Computed values

Sn2PSe (#166) by r²SCAN → mass per unit volume 6.01 g cm⁻³, energy relative to competing phases 87 meV per atom, cohesive energy 3.26 eV per atom, total density of states (TDOS) at EF 0.46 per eV per atom
ordered Mg2.75Hg0.25As2 (#9) by r2SCAN+rVV10 → mass per unit volume 3.75 g cm⁻³, energy relative to competing phases 27 meV per atom, cohesive energy 2.95 eV per atom
Mn3Sb (#63) by r²SCAN → mass per unit volume 6.59 g cm⁻³, energy relative to competing phases -6 meV per atom, cohesive energy 3.19 eV per atom, total density of states (TDOS) at EF 0.58 per eV per atom
Ga5P3Se3 (#25) by r2SCAN+rVV10 → mass per unit volume 4.64 g cm⁻³, energy relative to competing phases 5 meV per atom, cohesive energy 3.67 eV per atom
V2NS (P63/mmc) by r²SCAN → mass per unit volume 5.25 g cm⁻³, cohesive energy 5.42 eV per atom, total density of states (TDOS) at EF 0.666 per eV per atom
AlTcGe (#129) by r²SCAN → mass per unit volume 7.68 g cm⁻³, energy relative to competing phases 34 meV per atom, cohesive energy 5.00 eV per atom
Zn3Au2 (#63) by r2SCAN+rVV10 → mass per unit volume 12.99 g cm⁻³, energy relative to competing phases -3 meV per atom, cohesive energy 2.75 eV per atom, total density of states (TDOS) at EF 0.22 per eV per atom
FeSc3C4 (#71) by r²SCAN → mass per unit volume 4.41 g cm⁻³, energy relative to competing phases -16 meV per atom, cohesive energy 6.40 eV per atom, total density of states (TDOS) at EF 0.37 per eV per atom
Ti3CaN4 (#166) by PBEsol → mass per unit volume 4.88 g cm⁻³, energy relative to competing phases -3 meV per atom, total density of states (TDOS) at EF 0.26 per eV per atom
Cd2Sn2GeTe3Se2 (R3m) by r²SCAN → mass per unit volume 5.84 g cm⁻³, energy relative to competing phases 42 meV per atom, cohesive energy 2.82 eV per atom
Zr5Sc4 (#191) by r²SCAN → mass per unit volume 5.00 g cm⁻³, energy relative to competing phases 23 meV per atom, cohesive energy 4.94 eV per atom, total density of states (TDOS) at EF 0.76 per eV per atom
rock-salt yttrium monotelluride by r2SCAN+rVV10 → mass per unit volume 6.20 g cm⁻³, energy relative to competing phases 35 meV per atom, cohesive energy 4.95 eV per atom, total density of states (TDOS) at EF 0.56 per eV per atom
GaCdAsS (#160) by r2SCAN+rVV10 → mass per unit volume 5.08 g cm⁻³, energy relative to competing phases 11 meV per atom, cohesive energy 3.23 eV per atom
ZnIn4Bi2 (I4/mmm) by r²SCAN → mass per unit volume 7.98 g cm⁻³, energy relative to competing phases 67 meV per atom, cohesive energy 2.22 eV per atom, total density of states (TDOS) at EF 0.36 per eV per atom
ordered Cs0.875Li0.125Pb (#15) by r2SCAN+rVV10 → mass per unit volume 5.97 g cm⁻³, energy relative to competing phases 39 meV per atom, cohesive energy 2.36 eV per atom
skutterudite Ir2Sn3Te3 (#148) by r²SCAN → mass per unit volume 8.97 g cm⁻³, energy relative to competing phases -87 meV per atom, cohesive energy 4.31 eV per atom